Computed values

Crystal  Case  Method  Remark  Defect-induced initial-state C 1s core-level shift for one atom 0.5 Å from the defect center [eV]  Defect-induced initial-state O 1s core-level shift for one atom 1.4 Å from the defect center [eV]  Defect-induced initial-state C 1s core-level shift for one atom 1.6 Å from the defect center [eV]  Defect-induced initial-state C 1s core-level shift for one atom 1.7 Å from the defect center [eV]  Defect-induced initial-state O 1s core-level shift for one atom 2.4 Å from the defect center [eV]  Defect-induced initial-state Si 2p core-level shift for one atom 2.9 Å from the defect center [eV]
4H-SiC(11-20)/SiO2 interface structure  Si vacancy (charge +2; 0.7 Å into the 4H-SiC from the interface; nearest its centre are C at 0.5 Å, O at 1.4 Å and C at 1.6 Å) in a stack  PBEsol on HSE06 geometries  atoms' shifts narrowly missed their lab check; one small model of the interface; includes a wider rearrangement of the stack; atoms move off their sites  4.05  2.33  2.13  1.99  0.81  1.43